DFT results

ωB97X-D3(BJ) gives the transition state of the gas-phase protolysis WCl6 + HI → WCl5I + HCl (singlet path) an absolute value of the imaginary frequency of 726 cm⁻¹ and a net charge of the first reactant fragment from Hirshfeld population analysis of -0.17 e.
ωB97X-D3(BJ) predicts that the transition state of the gas-phase oxidative addition Ru(chd)(CO)2 + H2O → RuH(chd)(OH)(CO)2 (singlet path; chd: 1,3-cyclohexadiene) has an absolute value of the imaginary frequency of 1087 cm⁻¹ and a net charge of the first reactant fragment from Hirshfeld population analysis of 0.23 e.
ωB97X-D3(BJ) predicts that the activated complex in the gas-phase protolytic reaction between WOF4 and N2H4 that yields WO(NH2NH)F3 and HF (on the S = 0 spin surface) has an absolute value of the imaginary frequency of 507 cm⁻¹ and a net charge of the first reactant fragment from Hirshfeld population analysis of -0.39 e.
ωB97X-D3(BJ) gives the transition state of the gas-phase abstraction SnCl2 + H → SnCl + HCl (doublet path) an absolute value of the imaginary frequency of 580 cm⁻¹, a Sn–H distance for the extra bond between the two reactants of 1.97 Å, a bond order (Mayer) of the additional Sn···H bonding interaction between the reactants of 0.51, a net charge of the first reactant fragment from Hirshfeld population analysis of -0.03 e and a fragment spin population of reactant 1 of 0.79.
ωB97X-D3(BJ) gives the TS structure for the gas-phase reaction between WCl5 and SiH(OSiH3)3 forming W(Si(OSiH3)3)Cl4 with loss of HCl (doublet path; second reactant: a molecular model of a hydride; surface modeled: silica) (remark: another of the model's groups binds in the highest saddle, which may lie too low) an absolute value of the imaginary frequency of 116 cm⁻¹, a W–O distance for the extra bond between the two reactants of 2.35 Å, a bond order (Mayer) of the additional W···O bonding interaction between the reactants of 0.22, a net charge of the first reactant fragment from Hirshfeld population analysis of -0.11 e and a fragment spin population of reactant 1 of 1.03.
ωB97X-D3(BJ) predicts that the transition state of the gas-phase oxidative addition Rh(acac)(CO) + SiH2Cl2 → Rh(SiH2Cl)(acac)Cl(CO) (singlet path, step 2 of 2; acac: acetylacetonate) has an absolute value of the imaginary frequency of 44 cm⁻¹ and a net charge of the first reactant fragment from Hirshfeld population analysis of 0.11 e.
ωB97X-D3(BJ) predicts that the transition state of the gas-phase reaction MoF6 + cyclo[NHSiH2NHSiH2] → Mo(NHSiH2NHSiH2F)F5 (singlet path; second reactant: a molecular model of a silazane ring of two Si; surface modeled: silicon nitride) has an absolute value of the imaginary frequency of 102 cm⁻¹ and a net charge of the first reactant fragment from Hirshfeld population analysis of -0.08 e.
ωB97X-D3(BJ) gives the transition state of the gas-phase ligand exchange In(CH3)3 + SiH2I2 → In(CH3)2I + SiH2ICH3 (singlet path) an absolute value of the imaginary frequency of 152 cm⁻¹ and a net charge of the first reactant fragment from Hirshfeld population analysis of 0.14 e.
ωB97X-D3(BJ) gives the transition state of the gas-phase protolysis CoCp(CO)2 + HCl → CoCl(CO)2 + CpH (on the triplet potential energy surface) an absolute value of the imaginary frequency of 68 cm⁻¹, a net charge of the first reactant fragment from Hirshfeld population analysis of -0.04 e and a fragment spin population of reactant 1 of 1.97.
ωB97X-V predicts that the transition state of the gas-phase reaction MoOF4 + cyclo[NHSiH2NHSiH2] → MoO(cyclo[NSiH2NHSiH2])F3 + HF (singlet path; second reactant: a molecular model of a silazane ring of two Si; surface modeled: silicon nitride) has an absolute value of the imaginary frequency of 728 cm⁻¹ and a net charge of the first reactant fragment from Hirshfeld population analysis of -0.09 e.
ωB97X-D3(BJ) gives the transition state of the gas-phase reaction Hf(N(CH3)2)4 + Si(NH2)4 → Hf(NHSi(NH2)3)(N(CH3)2)3 + HN(CH3)2 (singlet path; second reactant: a molecular model of an amino group; surface modeled: silicon nitride) (remark: another of the model's groups binds in the highest saddle, which may lie too low) an absolute value of the imaginary frequency of 1085 cm⁻¹, a Hf–N distance for the extra bond between the two reactants of 2.43 Å, a bond order (Mayer) of the additional Hf···N bonding interaction between the reactants of 0.39 and a net charge of the first reactant fragment from Hirshfeld population analysis of -0.15 e.
ωB97X-D3(BJ) gives the transition state of the gas-phase protolysis MoCp(CO)2(NO) + CH3OH → Mo(CH3O)(CO)2(NO) + CpH (singlet path) an absolute value of the imaginary frequency of 1071 cm⁻¹ and a net charge of the first reactant fragment from Hirshfeld population analysis of 0.05 e.
ωB97X-D3(BJ) predicts that the transition structure for the gas-phase conversion of HCl and Si(NH2)4 into NH3 and SiCl(NH2)3 (singlet path, step 1 of 2; second reactant: a molecular model of an amino group; surface modeled: silicon nitride) has an absolute value of the imaginary frequency of 278 cm⁻¹ and a net charge of the first reactant fragment from Hirshfeld population analysis of -0.25 e.
ωB97X-D3(BJ) predicts that the transition state of the gas-phase ligand exchange Ni(CH2CHCH2)Cp + SiH2Cl2 → NiHCp + SiHCl2CH2CHCH2 (on the triplet potential energy surface) has an absolute value of the imaginary frequency of 34 cm⁻¹, a Ni–Si distance for the extra bond between the two reactants of 2.48 Å, a bond order (Mayer) of the additional Ni···Si bonding interaction between the reactants of 0.36, a net charge of the first reactant fragment from Hirshfeld population analysis of 0.27 e and a fragment spin population of reactant 1 of 1.88.
ωB97X-D3(BJ) gives the transition state of the gas-phase protolysis Mo(CH2CHCH2)Cp(CO)2 + HCl → Mo(CH2CHCH2)Cl(CO)2 + CpH (on the S = 0 spin surface) an absolute value of the imaginary frequency of 264 cm⁻¹ and a net charge of the first reactant fragment from Hirshfeld population analysis of 0.49 e.
ωB97X-D3(BJ) gives the transition state of the gas-phase ligand exchange Pt(MeCp)(CH3)3 + AlH3 → PtH(CH3)3 + AlH2(MeCp) (step 1 of 2 on the singlet surface) an absolute value of the imaginary frequency of 214 cm⁻¹ and a net charge of the first reactant fragment from Hirshfeld population analysis of 0.29 e.